DFT results

[r²SCAN] rhombohedral Ta4MoSSe9 (R3m), +2.4% biaxial strain in the (0001) plane, other dimensions held: density of states within about 0.4 eV of the Fermi level = 0.534 states/eV per atom